compound, symmetry, functional, result
RaSnS2, "P21/c, monoclinic", r2SCAN+rVV10, average Bader volume of Ra 30.9 Å3; average Bader volume of Sn 27.9 Å3; average Bader volume of S 31.8 Å3
ScHf3Ni4, "Pm, monoclinic", DFT (r2SCAN), average Bader volume of Sc 10.9 Å3; average Bader volume of Hf 14.9 Å3; average Bader volume of Ni 18.3 Å3
Rb2NaAlH6, "Fm-3m, cubic", DFT (r2SCAN), average Bader volume of Rb 25.3 Å3; average Bader volume of Na 10.0 Å3; average Bader volume of Al 4.8 Å3; average Bader volume of H 12.7 Å3
SrMnHfN3, P21/m, DFT (r2SCAN), average Bader volume of Sr 18.3 Å3; average Bader volume of Mn 9.8 Å3; average Bader volume of Hf 11.3 Å3; average Bader volume of N 16.8 Å3
YCuAsO, "P4/nmm, tetragonal", DFT (r2SCAN), average Bader volume of Y 13.6 Å3; average Bader volume of Cu 13.3 Å3; average Bader volume of As 25.3 Å3; average Bader volume of O 12.8 Å3
4H-SnS2, P63mc, r2SCAN+rVV10, average Bader volume of Sn 14.4 Å3; average Bader volume of S 27.4 Å3
Ba2Mg, "I4/mmm, tetragonal", DFT (r2SCAN), average Bader volume of Ba 47.1 Å3; average Bader volume of Mg 57.8 Å3
CaMoN3, C2/m, DFT (r2SCAN), average Bader volume of Ca 13.1 Å3; average Bader volume of Mo 11.3 Å3; average Bader volume of N 15.2 Å3